| formula | space group | system | method | remark | result |
|---|---|---|---|---|---|
| CdGe4Se2Te3 | I4mm, #107 | - | DFT-LDA | doubtful | density of states N(E) averaged over approximately E_F ± 0.2 eV 0.161 states/eV per atom |
| GeSiW | I4mm, #107 | ε_biax = +0.75% in the (100) plane | PBE+SOC | - | density of states N(E) averaged over approximately E_F ± 0.2 eV 0.176 states/eV per atom; mean Fermi velocity ⟨v_F⟩ 4.622 10⁵ m/s |
| Au5Sn | R32 | -1% uniaxial strain along [11-20] | DFT (PBE) | - | density of states N(E) averaged over approximately E_F ± 0.2 eV 0.284 states/eV per atom; energy relative to the unstrained structure 0.306 meV per atom; uniaxial stress (+ tensile, − compressive) -0.533 GPa |
| Ag6ZnSn | Pmm2 | +1.2% biaxial strain in the (100) plane | DFT (PBEsol) | - | density of states N(E) averaged over approximately E_F ± 0.2 eV 0.327 states/eV per atom; direction-averaged in-plane stress σ_ip (positive for tension) 1.700 GPa |
| PtAgCuNi intermetallic | Pmmm, #47 | with the lattice vectors of PtAgCuAl | DFT (PBEsol) | doubtful: the average over energy may be far from the value at the Fermi level itself, and can even change the other way | density of states N(E) averaged over approximately E_F ± 0.2 eV 1.179 states/eV per atom |
| GePd4Si3 | Pm, #6 | with the lattice vectors of Ni4GeSi3 | DFT (PBE) | - | density of states N(E) averaged over approximately E_F ± 0.2 eV 0.183 states/eV per atom |
| CrMnPSb | P3m1 | on the lattice of CrMnPAs | DFT (PBE) | - | density of states N(E) averaged over approximately E_F ± 0.2 eV 0.716 states/eV per atom; mean Fermi velocity ⟨v_F⟩ 3.182 10⁵ m/s; degree of spin polarisation around E_F -3.98 %; maximum atom-resolved spin moment 2.193 Bohr magnetons |
| NbRu | P4/mmm | at 3 GPa | LAK | - | density of states N(E) averaged over approximately E_F ± 0.2 eV 1.114 states/eV per atom; mean Fermi velocity ⟨v_F⟩ 4.609 10⁵ m/s |
| L10 PtZn | - | pressure: 9 GPa | PBE+SOC | - | density of states N(E) averaged over approximately E_F ± 0.2 eV 0.217 states/eV per atom; mean Fermi velocity ⟨v_F⟩ 11.02 10⁵ m/s |
| titanium niobium germanide TiNbGe4 | F222, #22 | pressure: 5 GPa | DFT (PBEsol) | - | density of states N(E) averaged over approximately E_F ± 0.2 eV 0.308 states/eV per atom |
| Heusler MgNi2Sn | - | - | DFT (r2SCAN) | - | density of states N(E) averaged over approximately E_F ± 0.2 eV 0.474 states/eV per atom; mean Fermi velocity ⟨v_F⟩ 6.767 10⁵ m/s |
| KYNb2O6 | P4/mmm | - | DFT (r2SCAN) | - | density of states N(E) averaged over approximately E_F ± 0.2 eV 0.303 states/eV per atom |
| gold antimonide AuSb | - | two-dimensional structure, with the lattice vectors of InSb | DFT (PBEsol) | - | density of states N(E) averaged over approximately E_F ± 0.2 eV 0.801 states/eV per atom |
| B2 LaMg | Pm-3m, #221 | ε_biax = -1% in the (110) plane | DFT (PBEsol) | - | density of states N(E) averaged over approximately E_F ± 0.2 eV 1.023 states/eV per atom; mean Fermi velocity ⟨v_F⟩ 3.559 10⁵ m/s; energy relative to the unstrained structure 1.445 meV per atom; direction-averaged in-plane stress σ_ip (positive for tension) -0.849 GPa |
| BrNbSb | P-6m2, #187 | - | rev-vdW-DF2 | - | density of states N(E) averaged over approximately E_F ± 0.2 eV 0.694 states/eV per atom |
| AuCu3Sn4 | C2/m | - | DFT (PBE) | - | density of states N(E) averaged over approximately E_F ± 0.2 eV 0.340 states/eV per atom |
| tantalum molybdenum selenide TaMoSe4 | P-6m2, #187 | ε_biax = +2% in the (0001) plane | DFT-LDA | - | density of states N(E) averaged over approximately E_F ± 0.2 eV 0.434 states/eV per atom |
| CSi | Pm, #6 | - | AM05 | - | density of states N(E) averaged over approximately E_F ± 0.2 eV 0.208 states/eV per atom |
| rubidium carbide RbC8 | P6/mmm, #191 | ε_biax = +3% in the (0001) plane | r²SCAN+D3(BJ) | - | density of states N(E) averaged over approximately E_F ± 0.2 eV 0.230 states/eV per atom |
| Fe2CoNi intermetallic | Imm2, #44 | - | DFT (PBE) | - | density of states N(E) averaged over approximately E_F ± 0.2 eV 1.001 states/eV per atom; mean Fermi velocity ⟨v_F⟩ 2.516 10⁵ m/s; degree of spin polarisation around E_F -53.74 %; maximum atom-resolved spin moment 2.472 Bohr magnetons |
| LiIrAl2 intermetallic | Fm-3m, #225 | - | DFT (r2SCAN) | - | density of states N(E) averaged over approximately E_F ± 0.2 eV 0.373 states/eV per atom; mean Fermi velocity ⟨v_F⟩ 7.984 10⁵ m/s |
| AuNiIn | P63/mmc | - | DFT (PBE) | - | density of states N(E) averaged over approximately E_F ± 0.2 eV 0.438 states/eV per atom |
| lead mercury selenide Pb2HgSe3 | Immm, #71 | - | DFT (PBEsol) | doubtful | density of states N(E) averaged over approximately E_F ± 0.2 eV 0.119 states/eV per atom |
| TiRu intermetallic | P4/nmm, #129 | with the lattice vectors of TiCu | DFT (PBEsol) | - | density of states N(E) averaged over approximately E_F ± 0.2 eV 0.801 states/eV per atom; mean Fermi velocity ⟨v_F⟩ 3.356 10⁵ m/s |